Simulation summary

Al2PAs (Pmn21, no. 31), (001) plane strained biaxially by +1.6% by HSE06 -> theoretical Eg^dir 2.298 eV
Li2RhGaO4 (P-3m1), on the lattice of Li2RhScO4 by r2SCAN -> theoretical Eg^dir 0.646 eV
carborundum (R-3m, no. 166) by LAK -> theoretical electronic band gap 1.18 eV [observed: SiC (4H, P63mc): band gap = 3.28 eV (300 K)]
NaGaTe2 (I4/mcm, no. 140), at the lattice parameters of NaInTe2 by PBEsol -> polycrystalline shear modulus in the Voigt-Reuss-Hill approximation 5.16 GPa, Young's modulus (Voigt–Reuss–Hill average) 14.01 GPa, second-order elastic constant C11 21.61 GPa, second-order elastic constant C12 20.94 GPa, second-order elastic constant C13 1.48 GPa
Ge7Si (P3m1, no. 156), uniaxial [11-20] strain of -2.25%, laterally clamped by PET-OMAD-S (machine-learned potential) -> strain energy Es 4.800 meV per atom, uniaxial normal stress (compression negative) -3.080 GPa
SrEu3O4 (Pm-3m, no. 221) by PBEsol -> average DOS within approximately ±0.2 eV of the Fermi level 0.570 states/eV per atom, spin polarization around the Fermi energy 83.92 %, maximum local spin moment 6.703 Bohr magnetons
half-Heusler ErNiSb (F-43m), -2.25% biaxial strain in the (001) plane, other dimensions held by r2SCAN (remark: doubtful) -> average DOS within approximately ±0.2 eV of the Fermi level 1.694 states/eV per atom
GaAlAsSb (R3m, no. 160) by rSCAN -> reciprocal of the direction-averaged inverse hole effective mass 0.127 mₑ
HfTiSi2O8 (Immm, no. 71) by LAK -> reciprocal of the direction-averaged inverse hole effective mass 1.764 mₑ
cubic fluorite tin(IV) oxide by PBE -> calculated density 7.368 g/cm^3, average nearest-neighbor distance 2.226 angstrom, lattice parameter a 5.141 angstrom, mean distance d_avg of the 8 nearest atoms from the Sn site 2.226 angstrom [observed: SnO2 (cassiterite, P42/mnm): density = 7.02 g/cm³ (specific gravity)]
1T-tantalum(IV) selenide, (0001) plane strained biaxially by -1.5% by r²SCAN+rVV10 (remark: without LO-TO splitting) -> ω_max(Γ) 274 cm-1
BiSb3Te6 (Cm), -1% biaxial strain in the (001) plane by PBE+D3(BJ) -> strain energy Es 1.030 meV per atom, mean in-plane stress σ∥ (positive = tensile) -0.514 GPa